First-principles data

Crystal, Symmetry, Case, Method, Remark, Result
wz-GaN with a cation-site Y concentration of 16.7%, -, "zero stress, one Ga40Y8N48 special quasirandom structure (SQS)", r²SCAN+rVV10, not checked against measurements, electromechanical coupling kt² 5.5 %
AlN, P63mc, "ordered alloy with iron at a site fraction x = 1/8 on the aluminum sublattice, wurtzite phase, neutral Al7FeN8 cell with P3m1 symmetry, sheared on the (10-10) plane in the [-12-10] direction, all other stresses relaxed to zero", RPBE, not checked against measurements; earlier instabilities weren't tested, ideal shear strength (first peak of the true stress) 16.6 GPa; engineering shear strain at the peak stress 24.5 %; change in the ideal shear strength from the pure host's -7.6 %
unmodified tungsten (110), -, "ordered monolayer of the amine C10H6F17N (R-NH2 → RNH2*, R = 1H,1H,2H,2H-perfluorodecyl), surface density 2.83 molecules per nm², 1 in each cell", rev-vdW-DF2, this kind of calculation missed its lab check, "monolayer thickness (from the uncoated surface's top atom to the molecules', not counting H) 11.9 Å"
a-InGaZnO (In:Ga:Zn = 3:1:2), -, "O atom (of a hydroxyl; neighbours Zn at 2.08 Å (which has 4 O), In at 2.24 Å (6 O), In at 2.24 Å (5 O); H at 0.971 Å; 0.97 Å from the defect) at interstitial H (charge -1; as a hydroxyl; nearest metals Zn at 2.4 Å, Zn at 2.4 Å, In at 2.6 Å, In at 2.7 Å and In at 2.9 Å)", HSE06 on r²SCAN geometries, "such values missed their lab check; a learned potential made the glass; the structure isn't a minimum in HSE06; it may ionize in a larger cell; metals trap two of the electrons, and in HSE06 such forms are almost never as stable as charge +1; includes a lasting rearrangement of the glass", quadrupole coupling C_Q of ¹⁷O -6.15 MHz; field-gradient asymmetry η 0.32
rutile TiO2 supercell (8 formula units) with 1 Al and 1 P substituting for Ti atoms, -, "lowest-energy arrangement identified, unstressed, P1, a ≤ b in the ideal rutile setting, single-domain constant-strain response at 0 K", PBEsol, "the same calculation in r2SCAN+rVV10 missed its lab check; the cell is polar, so this may be a frozen ferroelectric's response; undoped rutile TiO2 comes out much too soft", lowest principal static permittivity 28.6; middle principal static permittivity 50.5; highest principal static permittivity 54.0
vacant O site in amorphous Ga–Zn oxide (Ga:Zn = 1:2), -, 156-atom model no. 7, HSE06 + transition-state theory with r²SCAN prefactors, a learned potential made the glass; not checked against measurements; corrected for the glass's own relaxation, "activation energy of the defect's diffusivity (charge +2, 100 to 400 °C) 1.48 eV; log10 of the diffusivity's Arrhenius prefactor in cm²/s (charge +2, 100 to 400 °C) -0.4"
gas-phase dissociative ionization e⁻ + InMe2I → InMe2 + I⁺ + 2 e⁻, -, -, CCSD(T)//ωB97X-D3(BJ), not checked against measurements, thermochemical threshold energy at 0 K 13.41 eV
cleavage of the Si–H bond in the SiGe cluster model Si(GeH3)(OH)2–H by HF in aqueous solution, -, "explicit solvation by 3 further H2O, 1 mol dm⁻³ etchant, by an associative mechanism", ωB97M-V/C-PCM//B3LYP-D4, this method missed its lab check, "Gibbs energy barrier at 25 °C (largest rise from the reactants or any minimum reached first) 68.7 kJ/mol; log10 of the Eyring rate per bond in s⁻¹ (25 °C, 1 mol/L of etchant) 0.8"